Computed values

Formula  Symmetry  Theory  Result
zircon-type scandium arsenate  I4₁/amd  r2SCAN+rVV10  average volume per atom 11.4 Å³/atom
BaLaCu₄O₈ (barium lanthanum copper oxide)  Cmmm  r2SCAN  ΔEf -1.60 eV/atom